Simulation summary

crystal & space group & method & remark & result \\
\hline
CaSr$_{2}$H$_{6}$ & P-62m & DFT-r2SCAN & the crystal is unstable & H$_{2}$ release energy 1.94 eV per molecule \\
mu-Co$_{7}$W$_{6}$ & - & DFT-r2SCAN & the magnetic order is undecided & net magnetic moment μ 0.46 μ_B/atom \\
Au2RuSe3 & P1 & r2SCAN+rVV10 & - & atomic volume 20.6 Å³ per atom \\
ReN$_{2}$ & Fd-3m & DFT-HSE06 & - & calculated bandgap energy 0.00 eV \\
Ru$_{2}$Ti$_{2}$Si & P6$_{3}$/mmc & DFT-r2SCAN & - & formation energy per atom -0.83 eV atom⁻¹ \\
Mo$_{3}$Ni$_{2}$Cl$_{14}$ & C2/m & the RPA on the spins' coupling (on r2SCAN+U's orbitals) & - & RPA ferromagnetic stabilization energy -38 meV per magnetic atom \\
NaSrCd$_{2}$GeBi & P2$_{1}$/m & r2SCAN+rVV10 & - & atomic volume 26.4 Å³ per atom \\
Al$_{5}$N$_{4}$ & P-3m1 & DFT-r2SCAN & - & calculated bandgap energy 0.00 eV \\